Calculated properties

When Al1 Fe1 Mn1 (P4/nmm) is calculated with vdW-DF-cx, the net magnetic moment is 0.6 μB per atom.
When Ag1 Al2 Co2 Cu1 Ni2 (Cmmm) is calculated with HSE03, the density of states within about 0.4 eV of the Fermi level is 0.346 states/eV per atom, the spin polarisation near the Fermi level is -5.81 % and the largest spin moment on one atom is 1.930 μB.
We ran HISS on a two-dimensional structure of Ga5 In1 S1 Se5 (Cm) (number of layers: 2) and found that its calculated smallest direct gap is 2.776 eV and its hole mass (harmonic mean over directions) is 4.276 m_e.
We ran rev-vdW-DF2 on In1 Mg2 Rh3 (P4/mmm) (remark: doubtful: it includes the strain energy of another functional's geometry) and found that its formation energy is -0.4 eV per atom.